Within r2SCAN+rVV10, O-deficient, Co-doped monoclinic Hf0.5Zr0.5O2 (P21/c), 9.38% of cation sites holding Co and 4.69% of O sites empty for charge neutrality (fully relaxed Zr15Hf14Co3O61 supercell, one special quasi-random structure) (remark: not checked against measurements) is found to have an arithmetic mean of the Voigt and Reuss bulk moduli of 192 GPa and a VRH shear modulus of 86 GPa.